DFT results

1. Y2AlInO6 (Cm), -1% biaxial strain in the (100) plane: HSE06 longest distance from O to its first shell of neighbours 2.320 Å, strain normal to the (100) plane 0.972 %
2. orthorhombic N2O (No. 62), under 1 GPa: HSE06+D3 longest distance from O to its first shell of neighbours 1.187 Å, change in volume -10.30 %
3. monoclinic SO3 (No. 14), +0.75% equibiaxial strain in (001): r2SCAN+D3(BJ) longest distance from O to its first shell of neighbours 1.631 Å, strain normal to the (001) plane -0.487 %
4. orthorhombic BeCd2O3 (No. 44): HSE06 longest distance from O to its first shell of neighbours 1.820 Å
5. monoclinic MoTlOCl4 (No. 5), +0.75% equibiaxial strain in (100): r2SCAN+rVV10 longest distance from O to its first shell of neighbours 1.686 Å, strain normal to the (100) plane -0.800 %
6. triclinic CaAlGa3O7 (No. 1), uniaxial [010] strain of +1%: HSE06 longest distance from O to its first shell of neighbours 1.888 Å, mean transverse strain -0.375 %
7. CO2 (C2), -2% biaxial strain in the (001) plane: r2SCAN longest distance from O to its first shell of neighbours 1.408 Å, strain normal to the (001) plane 1.345 %
8. W2InGaO8 (Imm2), at 3 GPa: r2SCAN longest distance from O to its first shell of neighbours 2.173 Å, change in volume -1.322 %
9. monoclinic CdSbO2F (No. 11), +1% equibiaxial strain in (100): r2SCAN+D3(BJ) longest distance from O to its first shell of neighbours 2.151 Å, strain normal to the (100) plane -1.424 %
10. Sr2Sb2O7 weberite, -0.8% equibiaxial strain in (001): r2SCAN longest distance from O to its first shell of neighbours 2.019 Å, strain normal to the (001) plane 0.521 %
11. orthorhombic In2O3 (No. 60), +3% equibiaxial strain in (010): HSE06 longest distance from O to its first shell of neighbours 2.367 Å, strain normal to the (010) plane -2.526 %
12. Ru2CuPtO8 (Immm), -1% biaxial strain in the (100) plane: r2SCAN longest distance from O to its first shell of neighbours 2.025 Å, strain normal to the (100) plane 0.862 %